First-principles data

monoclinic ZrSe2I2 in #12, (001) in-plane biaxial strain of +2% by MACE-MPA-0+D3(BJ) (machine-learned potential) => energy relative to the unstrained cell 5.442 meV/atom, mean in-plane stress, positive in tension 1.353 GPa
hexagonal perovskite barium nickelate, (10-10) in-plane biaxial strain of +1.5% by PBEsol => energy relative to the unstrained cell 3.785 meV/atom, mean in-plane stress, positive in tension 3.048 GPa